{"formula": "a-InGaZnO4", "case": "O atom (bonded to 1 In, 1 Ga and 1 Zn at 1.87 to 2.09 Å), melt-quench model no. 1, without defects", "xc": "HSE06 on r2SCAN geometries", "remark": "such values missed their lab check; a learned potential made the glass", "quadrupole coupling C_Q of ¹⁷O [MHz]": 4.44}
{"formula": "bare Mo(110) slab", "case": "reaction EtI → I* + C2H5* (EtI = iodoethane), 1.12 nm² surface unit cell", "xc": "optB88-vdW//r2SCAN+rVV10", "remark": "r2SCAN+rVV10 missed its lab check on barriers; a lower path may exist", "activation barrier (from the adsorbed state) [eV]": 0.09, "transition-state energy (relative to the separated reactants) [eV]": -1.31}
{"formula": "Al_i (intralayer) in free-standing monolayer 2H-WSe2", "xc": "r2SCAN+rVV10 with spin–orbit coupling", "remark": "the same atoms are lower as another defect; its spin or shape changed in this method; such values missed their lab check", "transition level above valence band (+1/0) [eV]": -0.02, "transition level below conduction band (+1/0) [eV]": 1.43, "transition level relative to the vacuum level (+1/0) [eV]": -5.11}
{"formula": "monoclinic HfO2", "sg": "P21/c", "case": "Te on the O site, most favourable atomic arrangement for each defect charge", "xc": "r²SCAN", "remark": "not checked against measurements", "transition level above valence band (0/-1) [eV]": 4.54, "pressure coefficient of the transition level's height above the valence band (0/-1) [meV/GPa]": 18, "pressure coefficient of the transition level's depth below the conduction band (0/-1) [meV/GPa]": -13}
{"formula": "bare Ru(0001) slab", "case": "bis(acetylacetonato)dicarbonylruthenium adsorbed on a full inhibitor layer of (dimethylamino)trimethylsilane (bound by SiMe3(NMe2) → SiC5H14N* + ½ H2; 1.9 per nm²), in-plane cell area 1.57 nm², pressure of the gas 10 Pa", "xc": "transition-state theory on optB88-vdW//r2SCAN+rVV10", "remark": "not checked against measurements; the inhibitors move aside, over an unknown barrier; with estimated vibrations", "log10 of the equilibrium fractional coverage by the intact molecule, ignoring reactions (250 °C)": -5.0}
{"formula": "gas-phase dissociative ionization e⁻ + SbH2(SiMe3) → SbH2 + SiMe3⁺ + 2 e⁻", "xc": "r2SCAN-D4//ωB97X-D3(BJ)", "remark": "not checked against measurements", "thermochemical threshold energy at 0 K [eV]": 8.74}
{"formula": "gaseous AgCl(CNMe)", "case": "name: chloro(methyl isocyanide)silver", "xc": "ωB97M-V without VV10//ωB97X-D3(BJ)", "dipole moment [D]": 11.80}
{"formula": "amorphous In-Ga mixed oxide with a molar In-to-Ga ratio of 3:1", "case": "In atom (bonded to 6 O; to 5 O without the defect; 3.87 Å from the defect) at an O vacancy (charge 0; the missing O was bonded to 3 In and 1 Ga; nearest metals In at 1.9 Å, In at 2.2 Å, In at 2.5 Å, Ga at 3.1 Å and Ga at 3.5 Å)", "xc": "HSE06 on r2SCAN geometries", "remark": "such values missed their lab check, which had only other elements; a learned potential made the glass; it may ionize in a larger cell; includes a lasting rearrangement of the glass; the sign means little, as η is near 1", "quadrupole coupling C_Q of ¹¹⁵In [MHz]": 232}
{"formula": "Hf-doped In2O3 (Ia-3, 6.25% of In sites substituted, 1.9×10²¹ cm⁻³)", "case": "dopants: neutral and periodic, site neighbors: 6 O, lattice: undoped r2SCAN, site symmetry: 2, SOC: off", "xc": "LAK on r2SCAN geometries", "remark": "not checked against measurements; another form is close in energy, and other methods may prefer it", "shift of the valence band edge on doping (aligned at the host's cores) [eV]": -0.097, "spectral weight kept by the valence band edge [%]": 90, "share of the valence band edge on Hf [%]": 0.2, "shift of the conduction band edge on doping (aligned at the host's cores) [eV]": 0.087, "spectral weight kept by the conduction band edge [%]": 98, "share of the conduction band edge on Hf [%]": 1.5}
{"formula": "polar orthorhombic (Pca21) HfO2 with Mg on 6.25% of the cation sites and compensating vacancies on 3.12% of the O sites", "case": "stress-free, one quasi-random Hf30Mg2O62 cell, uniform polarization reversal through the tetragonal structure", "xc": "HSE06 on r2SCAN+rVV10 geometries", "remark": "the tetragonal structure is distorted", "calculated band gap (at the transition state) [eV]": 5.86}
{"formula": "amorphous oxide with a metal composition of In:Ga:Zn = 1:1:2", "case": "O atom (neighbours Ga at 1.85 Å (which has 4 O), Zn at 1.90 Å (4 O), Zn at 1.93 Å (3 O); 2.53 Å from the defect) with the most spin in its sphere at an O vacancy holding two H (charge +1; as two H on metals; the missing O was bonded to 1 In and 3 Zn; nearest metals Zn at 1.8 Å, Zn at 2.1 Å, In at 2.1 Å, Zn at 2.6 Å and Zn at 3.5 Å)", "xc": "LAK on r2SCAN geometries", "remark": "a learned potential made the glass; this form is never the stable one in HSE06", "net s spin on the atom (in its PAW sphere) [electrons]": 0.004, "net p spin on the atom (in its PAW sphere) [electrons]": 0.109}
{"formula": "polar orthorhombic (Pca21) Hf0.5Zr0.5O2 with La on 6.25% of the cation sites and compensating vacancies on 1.56% of the O sites", "case": "(111) film at +2% biaxial strain, one quasi-random Hf15Zr15La2O63 cell, single domain, axis 1 the long one and 3 along the polarization as counted from fluorite", "xc": "PBEsol", "remark": "not checked against measurements", "elastic constant C11 [GPa]": 270, "elastic constant C22 [GPa]": 333, "elastic constant C33 [GPa]": 338, "elastic constant C23 [GPa]": 107, "elastic constant C13 [GPa]": 78, "elastic constant C12 [GPa]": 96}
{"formula": "an O vacancy with added 2 H near the interface of amorphous HfO2 on amorphous InGa3Zn2O8", "case": "0.1 Å into the amorphous HfO2 from interface 2", "xc": "HISS", "remark": "one site in one model; shallow levels aren't counted; the passivant doesn't stay bonded at the defect; includes a wider rearrangement of the stack", "stable charge with the Fermi level at the VBM of amorphous InGa3Zn2O8 [e]": 4, "stable charge with the Fermi level at the CBM of amorphous InGa3Zn2O8 [e]": 2}
{"formula": "an adlayer of AlCl on Pt(111)", "case": "1.29 nm² cell", "xc": "optB88-vdW//rev-vdW-DF2", "remark": "not checked against measurements", "mean adsorption energy per adsorbate (negative if bound) (12.4 per nm²) [eV]": -2.63}
{"formula": "Co(CO)2* fragmentation step giving Co(CO)* + CO* on a CoAl(110) slab with an Al/Co mixed termination", "xc": "RPBE//rev-vdW-DF2", "remark": "may include the slab's own magnetism", "activation barrier from the adsorbed reactant [eV]": 0.57}
{"formula": "gaseous SiF3(dmae)", "case": "name: (2-dimethylaminoethoxy)trifluorosilane", "xc": "ωB97M-V without VV10//ωB97X-D3(BJ)", "dipole moment [D]": 6.70}
{"formula": "neutral Pd atom interacting with a neutral Pb atom in vacuum", "case": "lowest-energy state found, μ > 0 for Pb(δ+) polarity", "xc": "scalar-relativistic r2SCAN", "dipole moment (0.9 Å apart) [D]": 1.95, "dipole moment (1 Å apart) [D]": -0.14, "dipole moment (1.1 Å apart) [D]": 0.35, "dipole moment (1.2 Å apart) [D]": 1.70, "dipole moment (1.3 Å apart) [D]": 0.50, "dipole moment (1.4 Å apart) [D]": 0.00}
{"formula": "gaseous MgH(iPr)", "case": "name: hydrido(isopropyl)magnesium", "xc": "ωB97X-D3(BJ)", "Hirshfeld charge on the Mg atom [e]": 0.59, "Hirshfeld charge on the lone H on the central Mg [e]": -0.26, "Hirshfeld charge on the isopropyl ligand [e]": -0.33}
{"formula": "gas-phase reaction SiMe3Cl + HF → SiMe2FCl + CH4", "xc": "PBE0-D3(BJ)", "remark": "not checked against measurements; the barrier from the reactants' complex may be much higher", "activation enthalpy at 298 K (one step, from separated reactants) [kJ/mol]": 127.3, "activation entropy at 298 K and 1 bar (one step, from separated reactants) [J/(mol K)]": -141}
{"formula": "aqueous-phase conversion of [Ta(O2)2(OH)2(H2O)]⁻ to [Ta(O2)3(H2O)2]⁻ by H2O2 with release of H2O", "case": "ligand, in any protonation state: peroxide", "xc": "PBE0-D3(BJ)/SMD//B3LYP-D4 with no outer waters", "remark": "not checked against measurements, and ωB97M-V/SMD's mean absolute error on binding constants is 8.1 log units", "log10 of the equilibrium constant at 25 °C": -1.7}
{"formula": "H-containing amorphous SiBCN (8 at.% H, simulated as Si28B24N54C8H10)", "case": "reaction B-C + HF → B-F + H-C of one molecule with one B-C bond, one bond picked for low TS energy, r = 1.55 Å, attacked B coordination: 2 N + 1 C, leaving C coordination: 3 B + 1 Si (93°, 99°, 105° to the bond)", "xc": "PBE0-D3(BJ) on r2SCAN+rVV10 geometries", "remark": "barely checked against measurements; the glass is a bond-switching model; this glass's gap and easiest reactions may be those of defects; probably about 0.2 eV too low, to judge by coupled cluster on molecules", "transition-state energy (relative to the free gas and the empty glass) [eV]": 1.17, "activation barrier (from the molecule's lowest state beside the bond) [eV]": 1.92}
{"formula": "cubic Laves phase TiCr2", "xc": "RPBE", "remark": "not checked against measurements", "electron-phonon coupling constant λ": 0.237, "transport electron-phonon coupling constant λ_tr": 0.237, "logarithmic average phonon energy ω_log [meV]": 26.3}
{"formula": "reaction C2* → 2 C* on Sc/Si-terminated ScSi(010) (axes c < a < b)", "xc": "RPBE//rev-vdW-DF2", "remark": "not checked against measurements", "reaction energy (each species adsorbed separately) [eV]": 1.60}
{"formula": "a-Ta2O5 slab with 4.7 surface OH per nm²", "case": "(benzene)(1,3-cyclohexadiene)ruthenium adsorbed, in-plane cell area 1.27 nm², pressure of the gas 10 Pa", "xc": "transition-state theory on ωB97M-V//r2SCAN+rVV10", "remark": "not checked against measurements; one patch of a glass that a learned potential made; the slab has a lower form", "log10 of the equilibrium fractional coverage by the intact molecule, ignoring reactions (250 °C)": -2.0}
{"formula": "elementary step SiBrI2* → SiBrI* + I* over the silicon-terminated (021) facet of C49-phase TiSi2 (axis convention a < c < b)", "xc": "harmonic transition-state theory on RPBE//rev-vdW-DF2", "remark": "the surface itself rearranges; further bonds break past the saddle", "log10 of the backward rate constant in s⁻¹ (300 °C, per site at unit coverages)": 4.5}
{"formula": "cyclo[C(CHCH3)CHCHCHCH]_ads → cyclo[C(CHCH2)CHCHCHCH]_ads + H_ads at the nickel (111) surface", "xc": "optB88-vdW//rev-vdW-DF2", "remark": "not checked against measurements", "reaction energy (each species adsorbed separately) [eV]": -0.06}
{"formula": "isolated slab of 10 cation layers cut parallel to the (010) plane of β-Ga2O3 (space group C2/m)", "case": "orientation given for a 12.2 × 3.0 × 5.8 Å bulk cell, top and bottom each with 2 × (O exchanged for 2 F) per 69 Å²", "xc": "r2SCAN+rVV10", "remark": "not checked against measurements", "mean bond length of O bound to 3 cations (at the face with the higher vacuum level) [Å]": 1.93, "mean Bader charge of O bound to 3 cations (at the face with the higher vacuum level) [e]": -1.25}
{"formula": "alpha-quartz SiO2", "case": "complex formed by Al on the Si site and N on the O site, charge 0, spin 1, about C1 symmetry, nucleus: O with 1 Si at 1.59 Å and 1 Al at 1.70 Å, 2.71 Å from the atom with the most spin", "xc": "PBEsol on HSE06 geometries", "isotropic ¹⁷O hyperfine coupling a [MHz]": -6.22, "axial ¹⁷O hyperfine coupling b (A∥ = a + 2b) [MHz]": -6.84, "quadrupole coupling eQVzz/h of ¹⁷O [MHz]": -2.95, "net spin on the atom (in its Voronoi cell) [electrons]": 0.089}
{"formula": "amorphous oxide with a metal composition of In:Ga:Zn = 2:1:1", "case": "O atom (of a hydroxyl; neighbours Ga at 2.03 Å (which has 5 O), In at 2.30 Å (4 O); H at 0.980 Å; 0.98 Å from the defect) at interstitial H (charge -1; as a hydroxyl; nearest metals Ga at 2.4 Å, Ga at 2.7 Å, In at 2.7 Å, Ga at 2.8 Å and Ga at 3.1 Å)", "xc": "r²SCAN", "remark": "such values missed their lab check; a learned potential made the glass; the structure isn't a minimum in HSE06; it may ionize in a larger cell; metals trap two of the electrons, and in HSE06 such forms are almost never as stable as charge +1; the sign means little, as η is near 1", "quadrupole coupling C_Q of ¹⁷O [MHz]": 5.34, "field-gradient asymmetry η": 0.94}
{"formula": "bare bixbyite-type In2O3(111)", "case": "ligand transfer O* + CCl4 → O-CCl3* + Cl*, which hands Cl to a top In atom (originally bonded to 5 O), surface unit cell of 1.78 nm²", "xc": "r2SCAN+rVV10", "remark": "not checked against measurements; a lower path may exist; the ligand ends on another atom", "activation barrier (from the adsorbed state) [eV]": 0.64, "transition-state energy (relative to the separated reactants) [eV]": -0.25, "reverse barrier [eV]": 2.84, "overall barrier (largest rise from any state to a later one) [eV]": 0.64}
{"formula": "Ir(CH3CH(CH2)CH3)(CO)3(ad) + H(ad) → Ir(CO)3(ad) + CH3CH(CH3)CH3(ad) (IrAl(110) slab, Al/Ir termination)", "xc": "optB88-vdW//rev-vdW-DF2", "remark": "the same calculation in rev-vdW-DF2 missed its lab check", "activation barrier from the separately adsorbed reactants [eV]": 1.05}
{"formula": "PCl3 on fluorinated α-Al2O3(0001) with 15.3 bridging F/nm²", "case": "undissociated, 0.73 molecules/nm²", "xc": "r2SCAN+rVV10", "shortest nonbonded distance from adsorbate Cl to surface F [Å]": 3.31, "largest change in P-Cl bond length on adsorption [Å]": 0.003}